r2SCAN + T-matrix and Boltzmann transport run on β-gallium oxide, B_Ga, tetrahedrally coordinated Ga site, neutral charge state, B displaced off-site after relaxation, defect density 1×10^20 cm^-3 (remark: this method missed its lab check) finished: avg. phonon-defect scattering rate (ΔIFC only, f = 1.5 THz) = 1.5 ns⁻¹, avg. phonon-defect scattering rate (ΔIFC only, f = 2 THz) = 5.2 ns⁻¹, avg. phonon-defect scattering rate (ΔIFC only, f = 3 THz) = 31 ns⁻¹, avg. phonon-defect scattering rate (ΔIFC only, f = 4 THz) = 57 ns⁻¹, avg. phonon-defect scattering rate (ΔIFC only, f = 6 THz) = 79 ns⁻¹
r2SCAN + T-matrix and Boltzmann transport run on cubic diamond (carbon), Cd_C, q = +1, S = 3/2, without phonon–carrier scattering, n_def = 1×10²⁰ cm⁻³ (remark: this method missed its lab check on dopants that give free carriers; leaves out scattering by the defect's spin or reorientation) finished: avg. phonon-defect scattering rate (ΔIFC only, f = 4 THz) = 0.45 ns⁻¹, avg. phonon-defect scattering rate (ΔIFC only, f = 6 THz) = 2.6 ns⁻¹, avg. phonon-defect scattering rate (ΔIFC only, f = 8 THz) = 11 ns⁻¹, avg. phonon-defect scattering rate (ΔIFC only, f = 12 THz) = 310 ns⁻¹, avg. phonon-defect scattering rate (ΔIFC only, f = 16 THz) = 130 ns⁻¹, avg. phonon-defect scattering rate (ΔIFC only, f = 24 THz) = 110 ns⁻¹
HSE06 (partly with r2SCAN force constants) + T-matrix and Boltzmann transport run on GaN (gallium nitride), Se_N, [defect] = 1×10²⁰ cm⁻³, q = +1, ignoring scattering from mobile carriers (remark: the same calculation in r2SCAN missed its lab check on dopants that give free carriers; the defect's scattering is probably a little low) finished: avg. phonon-defect scattering rate (ΔIFC only, f = 1 THz) = 0.025 ns⁻¹, avg. phonon-defect scattering rate (ΔIFC only, f = 1.5 THz) = 0.15 ns⁻¹, avg. phonon-defect scattering rate (ΔIFC only, f = 2 THz) = 0.58 ns⁻¹, avg. phonon-defect scattering rate (ΔIFC only, f = 3 THz) = 6.6 ns⁻¹, avg. phonon-defect scattering rate (ΔIFC only, f = 4 THz) = 80 ns⁻¹, avg. phonon-defect scattering rate (ΔIFC only, f = 6 THz) = 51 ns⁻¹
HSE06 (partly with r2SCAN force constants) + T-matrix and Boltzmann transport run on 3C-SiC in F-43m, As on Si's site, charge +1, no free-carrier scattering, 1e20 defects/cm³ (remark: the same calculation in r2SCAN missed its lab check on dopants that give free carriers; the defect's scattering is probably a little low) finished: avg. phonon-defect scattering rate (ΔIFC only, f = 2 THz) = 0.0024 ns⁻¹, avg. phonon-defect scattering rate (ΔIFC only, f = 3 THz) = 0.017 ns⁻¹, avg. phonon-defect scattering rate (ΔIFC only, f = 4 THz) = 0.069 ns⁻¹, avg. phonon-defect scattering rate (ΔIFC only, f = 6 THz) = 0.41 ns⁻¹, avg. phonon-defect scattering rate (ΔIFC only, f = 8 THz) = 1.8 ns⁻¹, avg. phonon-defect scattering rate (ΔIFC only, f = 12 THz) = 4.2 ns⁻¹